ZnPtLa (P-62m); r2SCAN meta-GGA; n(Zn 3d) per atom summed over filled states 10; band center ε_3d − E_F of occupied Zn states -7.28 eV
SnRh4TiMg2 (P4/mmm); r2SCAN meta-GGA; n(Ti 3d) per atom summed over filled states 2.7; band center ε_3d − E_F of occupied Ti states -2.92 eV; n(Rh 4d) per atom summed over filled states 8.6; band center ε_4d − E_F of occupied Rh states -2.98 eV; n(Sn 5s) per atom summed over filled states 1.3; band center ε_5s − E_F of occupied Sn states -8.93 eV
Y4NiGa (P21/m); r2SCAN meta-GGA; n(Ga 4p) per atom summed over filled states 2.6; band center ε_4p − E_F of occupied Ga states -1.34 eV
Ag3CaO4 (Pm-3n); r2SCAN meta-GGA; n(Ag 4d) per atom summed over filled states 9.4; band center ε_4d − E_F of occupied Ag states -4.48 eV; n(O 2p) per atom summed over filled states 5.1; band center ε_2p − E_F of occupied O states -3.94 eV
Hf3Cu4Sn2 (P-62m); r2SCAN meta-GGA; n(Hf 5d) per atom summed over filled states 3.2; band center ε_5d − E_F of occupied Hf states -2.46 eV; n(Cu 3d) per atom summed over filled states 9.7; band center ε_3d − E_F of occupied Cu states -3.41 eV; n(Sn 5s) per atom summed over filled states 1.3; band center ε_5s − E_F of occupied Sn states -8.61 eV
SrLaAl (P63/mmc); r2SCAN meta-GGA; n(La 5d) per atom summed over filled states 2.5; band center ε_5d − E_F of occupied La states -1.21 eV; n(La 4f) per atom summed over filled states 0.1; band center ε_4f − E_F of occupied La states -0.74 eV; n(Al 3p) per atom summed over filled states 2.7; band center ε_3p − E_F of occupied Al states -1.04 eV
Ag5In2F12 (C2/m); r2SCAN meta-GGA; n(F 2p) per atom summed over filled states 5.6; occupied F 2p band centre relative to the VBM -4.22 eV
AlZnAuPd (P4mm); r2SCAN meta-GGA; n(Al 3p) per atom summed over filled states 2.5; band center ε_3p − E_F of occupied Al states -4.58 eV
C10H12N2O (P-1); r2SCAN+rVV10; n(C 2p) per atom summed over filled states 2.9; occupied C 2p band centre relative to the VBM -4.88 eV; n(H 1s) per atom summed over filled states 0.7; occupied H 1s band centre relative to the VBM -5.73 eV; n(O 2p) per atom summed over filled states 4.7; occupied O 2p band centre relative to the VBM -3.33 eV
Pd3RhLa2Sb4 (P-4m2); r2SCAN meta-GGA; n(La 5d) per atom summed over filled states 2.1; band center ε_5d − E_F of occupied La states -2.43 eV; n(La 4f) per atom summed over filled states 0.2; band center ε_4f − E_F of occupied La states -1.74 eV; n(Rh 4d) per atom summed over filled states 8.5; band center ε_4d − E_F of occupied Rh states -2.21 eV
Y2AuGe2 (P4/mbm); r2SCAN meta-GGA; n(Y 4d) per atom summed over filled states 2.2; band center ε_4d − E_F of occupied Y states -2.42 eV; n(Au 5d) per atom summed over filled states 9.6; band center ε_5d − E_F of occupied Au states -4.81 eV; n(Ge 4s) per atom summed over filled states 1.4; band center ε_4s − E_F of occupied Ge states -8.88 eV
KLi3GeS4 (P-1); r2SCAN meta-GGA; n(K 3p) per atom summed over filled states 6.0; occupied K 3p band centre relative to the VBM -12.81 eV; n(Ge 4s) per atom summed over filled states 1.2; occupied Ge 4s band centre relative to the VBM -9.42 eV; n(Ge 4p) per atom summed over filled states 2.2; n(S 3p) per atom summed over filled states 5.0